According to LDA, Ag2PbGeO4 (P-3m1) (at 2 GPa) has a dilatation ΔV/V of -2.084 %.

According to PET-OMat-S (machine-learned potential), Ru3Ir intermetallic (#164) has an atomic volume of 14.0 Å³ per atom.

According to PBEsol+D3(BJ), Al2PSb (P-4m2) (remark: without LO-TO splitting) has a highest phonon wavenumber at q = 0 (without LO–TO splitting) of 402 1/cm.

At the r2SCAN level, HfWO5 (Pmc21) (on the lattice of TiWO5) (remark: doubtful) shows a hole effective mass mh* harmonically averaged over directions of 4.205 m_e.